crystal, space group, system, lab value, method, remark, result
AgNi, P-6m2, -, -, EAM (force field), without LO-TO splitting, highest phonon wavenumber at q = 0 (without LO–TO splitting) 226 1/cm
InAlS3, R-3c, -, -, MACE-MPA-0 (machine-learned potential), -, VRH shear modulus G 24.15 GPa; E_VRH 65.49 GPa; elastic stiffness constant C11 126.3 GPa; elastic stiffness constant C12 91.03 GPa; elastic stiffness constant C13 39.69 GPa; elastic stiffness constant C33 106.2 GPa
Hf2MoSi4Ti, Pm, (001) plane strained biaxially by +2%, -, revPBE, -, density of states within about 0.2 eV of the Fermi energy 0.593 states/eV per atom
B4W, Immm, -, -, rev-vdW-DF2, -, density of states within about 0.2 eV of the Fermi energy 0.084 states/eV per atom
Mg3ZnO4, Cmmm, -, -, DFT-LDA, -, calculated smallest valence-to-conduction band gap at the same k-point 3.389 eV
Al2CoCu, Cmme, (001) plane strained biaxially by +3%, -, PET-OMAD-S (machine-learned potential), -, volume 12.7 Å3/atom
B1 ClRb, -, -, static permittivity = 5.2 (NaCl type), GGA-PBEsol, -, ε(0) 5.3
CuAu-ordered GaAs0.5Sb0.5, -, -, -, PET-OMat-S (machine-learned potential), -, "elastic stiffness constant C44 42.09 GPa; polycrystalline Poisson's ratio ν (Hill average) 0.237; empirically estimated Vickers hardness 4.956 GPa; speed of sound (longitudinal, polycrystalline) 4.280 km/s; polycrystalline shear wave velocity 2.514 km/s; Debye temperature from elastic constants 277.0 K"
O6SnSr2Zr, I4/m, -, -, vdW-DF, doubtful, directionally averaged hole effective mass (harmonic mean) 2.507 mₑ
ordered In0.5Ga0.5S0.5Te0.5, Pmn21, uniaxial [100] strain of -1.5%, -, GGA-PBEsol, doubtful, me* 0.24 mₑ
HfNbO8TiV, Pmmm, -, -, PET-OMat-S (machine-learned potential), -, volume 11.7 Å3/atom
In3NAsSb, P3m1, at 0.5 GPa, -, GGA-PBEsol, -, volume 25.2 Å3/atom
AlO3Y, R32, -, -, GGA-PBE, without LO-TO splitting, highest phonon wavenumber at q = 0 (without LO–TO splitting) 679 1/cm
HfO8SiSn2, Pmmm, -, -, r²SCAN, -, calculated E_gap 2.38 eV
NbSe8W3, P-6m2, -, -, GFN1-xTB (tight binding), -, density of states within about 0.4 eV of the Fermi energy 0.289 states/eV per atom
GeNb3SnV3, Pmm2, uniaxial [010] strain of -2.4%, -, PW91, -, density of states within about 0.2 eV of the Fermi energy 1.331 states/eV per atom
GeMnPd, P-62m, -, -, MACE-MPA-0 (machine-learned potential), doubtful: it relaxed to a cell whose proportions differ from the given one's by over 8%, enthalpy of formation -0.31 eV/atom
Ca3OSn, Pm-3m, lattice parameters set to Sr3SnO values, -, HSEsol, -, calculated smallest valence-to-conduction band gap at the same k-point 0.633 eV
β-N4Si3, -, (0001) plane strained biaxially by -1.2%, "unstrained N4Si3 (γ, spinel, Fd-3m): band gap = 5.05 eV (direct)", HSE06@PBE, -, calculated smallest valence-to-conduction band gap at the same k-point 5.916 eV
Ba3O5Ti, I4/mcm, (110) plane strained biaxially by +1%, -, GGA-PBE, -, strain perpendicular to the (110) plane -0.879 %
AuSi4, Ccce, -, -, r2SCAN+SOC, doubtful: it includes the strain energy of another functional's geometry, enthalpy of formation 0.38 eV/atom
Cu4MgSn, F-43m, -, -, GGA-PBE, -, volume 14.8 Å3/atom
FeSeS, Pmn21, -2.4% biaxial strain in the (100) plane, -, HSE, -, calculated E_gap 1.90 eV
HfSe4V, P-3m1, -, -, DFT-LDA, -, magnetic moment 0.16 μB per atom